Calculations on monoclinic Ca$_{2}$AsPO$_{7}$ (Cm) with r²SCAN yield a G of 39.5 GPa, a Young's modulus E of 103 GPa, a Poisson's ratio σ of 0.30, a crystallographic density D$_{x}$ of 3.29 g/cm^3, a bulk modulus B of 83.9 GPa and a universal elastic anisotropy index of 1.8. With r²SCAN, we obtain for tetragonal intermetallic Ho$_{5}$Co$_{2}$Bi (I4/mcm) a G of 23.0 GPa, a Young's modulus E of 60.7 GPa, a Poisson's ratio σ of 0.32, a crystallographic density D$_{x}$ of 9.85 g/cm^3, a bulk modulus B of 56.7 GPa and a universal elastic anisotropy index of 1.1. With r²SCAN, we obtain for tetragonal intermetallic WRh$_{5}$Zn$_{4}$ (P4/mmm) a G of 84.3 GPa, a Young's modulus E of 224 GPa, a Poisson's ratio σ of 0.33, a crystallographic density D$_{x}$ of 11.8 g/cm^3, a bulk modulus B of 216 GPa and a universal elastic anisotropy index of 1.9. With r²SCAN, we obtain for orthorhombic intermetallic PtCu$_{5}$ (Cmmm) a G of 61.5 GPa, a Young's modulus E of 166 GPa, a Poisson's ratio σ of 0.35, a crystallographic density D$_{x}$ of 11.7 g/cm^3, a bulk modulus B of 181 GPa and a universal elastic anisotropy index of 1.4.